compound  space group  method  remark  enthalpy of formation [eV per atom]  expt.
Sr2Rh  Fm-3m  r2SCAN+D3(BJ)  -  -0.10  -
Ta₂Se₈ICl  P1  DFT (LDA)  doubtful: it includes the strain energy of another functional's geometry  -0.56  -
BaHfS3  R-3c  PET-MAD-S 1.6 (machine-learned potential)  -  -2.18  -
HgMg₂CdS₃Se  Amm2  PET-OMat-S+D3(BJ) (machine-learned potential)  -  -0.91  -
RbNaLiAsCl6  R3  LAK  doubtful: it includes the strain energy of another functional's geometry  -1.63  -
Ga₅P₂As₂Sb  C2  hybrid DFT (HSE06)  doubtful: it includes the strain energy of another functional's geometry  -0.42  -
CuAg3Ge2S6  P1  PBEsol+D3(BJ)  doubtful: it includes the strain energy of another functional's geometry  -0.28  -
InPdHf  P6̄2m  r2SCAN+SOC  doubtful: it includes the strain energy of another functional's geometry  -0.60  -
RuLa₂Si  R3m  PET-MAD-S 1.6 (machine-learned potential)  -  -0.57  -
Ru₅NbSi₄  P4/mmm  optB88-vdW  doubtful: it includes the strain energy of another functional's geometry  -0.39  -
Mg2HfZn3  P4/mmm  rev-vdW-DF2  doubtful: it includes the strain energy of another functional's geometry  -0.14  -
SnSr₂I₆  C2/m  r2SCAN+rVV10  doubtful: it includes the strain energy of another functional's geometry  -1.72  -
SnGeBi₂Se₅  Cm  DFT (r2SCAN)  -  -0.33  -
Ti4Ru5Ga  P4/mmm  DFT (r2SCAN)  -  -0.79  -
Sn₂PbCaTe₂S₂  Imma  MACE-MPA-0 (machine-learned potential)  -  -0.68  -
RaSr2S3  P-3m1  r2SCAN-L  doubtful: it includes the strain energy of another functional's geometry  -2.30  -
Ba₄GeBr₄  C2/m  PET-MAD-S 1.6 (machine-learned potential)  -  -2.03  -
HgBaAsF  P4/nmm  DFT (PBEsol)  -  -1.77  -
SrCa3Zn2  P4/mmm  r2SCAN+D3(BJ)-ATM  doubtful: it includes the strain energy of another functional's geometry  -0.14  -
CaBiO2Cl  P21/m  DFT (r2SCAN)  -  -2.24  -
CdSr₂PAs  Cmc2₁  BEEF-vdW  doubtful: it includes the strain energy of another functional's geometry  -0.95  -
RhKSe₂  R3̄m  hybrid DFT (HSE06)  doubtful: it includes the strain energy of another functional's geometry  -0.93  -
GeSi₃C  R3̄m  DFT (LDA)  doubtful: it includes the strain energy of another functional's geometry  0.42  -
Au3Cu  I4/mmm  r2SCAN+SOC  doubtful: it includes the strain energy of another functional's geometry  -0.03  Au3Cu (phase not stated): formation enthalpy -16.1 kJ/mol (298 K)